Calculated properties

Crystal	Space group	Case	Method	Result	expt.
Na7Lu8AgS16	R-3m	-	DFT-HSE06	volume per atom 22 Å³/atom	-
γ-Ni	-	(110) slab	r²SCAN+rVV10	surface energy σ 2.9 J m-2	Ni (Fm-3m): mean surface energy 1.73 J/m²
La2 Sb1 Te1	P4/mmm, #123	(110) slab	r²SCAN+rVV10	surface energy σ 0.7 J m-2	-
HfCu2Zn	Fm-3m	(221) surface	r²SCAN+rVV10	surface energy σ 2.3 J m-2	-
Sc2Au	Pnma	(012) surface	DFT (LDA)	surface energy σ 1.6 J m-2	-
In2 La1 Rh1	Cmcm, #63	(111) slab	r²SCAN+rVV10	WF 3.5 eV	-
Cu2 Zn1 Zr1	Fm3̄m, #225	-	r²SCAN+rVV10	bulk modulus 142 GPa	-
ScAuGe	P63mc	-	DFT-r2SCAN	net magnetization 0.0 μB/atom	-
wurtzite GaN	P63mc	Fe on Ga's site	the study of a defect (r²SCAN, against HSE06's band edges)	E_form (mid-gap Fermi level, growth conditions favoring the defect) 1.39 eV	-
In2 Li1 Rh1	Fm3̄m, #225	(111) slab, another cut	r²SCAN+rVV10	surface energy σ 1.1 J m-2	-
B1 W2	I4/mcm, #140	-	r²SCAN+rVV10	crystal density 17.19 g/cm3; E_coh per atom 7.97 eV per atom; density of states at the Fermi level 0.536 per eV per atom	density 17.09 g/cm³
hexagonal ReB₂	-	-	r²SCAN+rVV10	crystal density 12.72 g/cm3; decomposition energy (negative if stable) -92 meV per atom; E_coh per atom 7.24 eV per atom; density of states at the Fermi level 0.20 per eV per atom	density 12.7 g/cm³